First-principles data

bond-order (force field) gives ordered Cd0.5Zn0.5Te (#160) an atomic volume of 31 Å³ per atom.
DFT-LDA gives the (110) surface of B2 CoAl (Pm-3m) (7.9 Å film) an E_surf of 2.6 J m⁻².
optB88-vdW gives a vanadium-on-Si substitution (site 6 of 6) in Si6CGe5 (#156) (1 in 18) a density of states within about 0.4 eV of the Fermi energy of 0.151 states/eV per atom, a spin polarisation near the Fermi level of 37.18 %, a total spin magnetic moment of the cell of 1.173 μ_B and a maximum atom-resolved spin moment of 1.173 μ_B.
PET-OMAD-S (machine-learned potential) gives the (010) face of In3P2As (#44) (6.3 Å film) an E_surf of 0.7 J m⁻².
BLYP+D3(BJ) gives the (010) face of RbTlTe (#62) (5.1 Å film) (remark: doubtful: it includes the strain energy of another functional's geometry) an E_surf of 0.4 J m⁻².
HSE06@PBE predicts that the (001) face of AuTeI (#14) (14.3 Å film) has a CBM depth below vacuum of 4.8 eV.
SCAN gives the (10-11) surface of As3P (R-3m) (10.8 Å film) a work function of 4.6 eV.
PBE+D4 predicts that the (11-20) face of Au3AgIn (#156) (9.2 Å film) has a density of states within about 0.2 eV of the Fermi energy of 0.361 states/eV per atom.